Computed values

With r2SCAN+rVV10, we obtain for Au4In (space group Imma) a calculated band gap of 0.00 eV.

Calculations on CsRb2ReO4 (space group I-42m) with PBEsol yield a calculated band gap of 1.61 eV.

With LDA, we obtain for RuRhPtAl (space group F-43m) (on the lattice of RuCoPtAl) a calculated band gap of 0.00 eV.

With GW (G0W0@r2SCAN), we obtain for Al2BAs3 (space group Imm2) (+2.25% shear strain between [001] and [100]) a calculated band gap of 1.47 eV.

Calculations on Mo2Ir3Co3 (space group Pm) (+0.5% uniaxial strain along [100]) with PBEsol+DMFT yield a calculated band gap of 0.00 eV.

Calculations on TaNb2VO10 (space group Cm) with B3LYP yield a calculated band gap of 2.87 eV.

With HISS, we obtain for Hf3VCo4 (space group P4/mmm) (+2% biaxial strain in the (001) plane) a calculated band gap of 0.00 eV.

With optPBE-vdW, we obtain for Sc8Pt4Cu2ZnCd (space group P2/m) (-1.6% biaxial strain in the (001) plane) a calculated band gap of 0.00 eV.

With WC, we obtain for CrPt5 (space group P4/mmm) (-1% biaxial strain in the (001) plane) a calculated band gap of 0.00 eV.

With LDA, we obtain for SiF4 (silicon tetrafluoride) (space group C2/c) a calculated band gap of 7.71 eV.

Calculations on Ca3SnSe4 (space group P4/mmm) with HSE06 yield a calculated band gap of 0.77 eV.

Calculations on Ti3Ni4 (space group I4/mmm) with HSE06 yield a calculated band gap of 0.00 eV.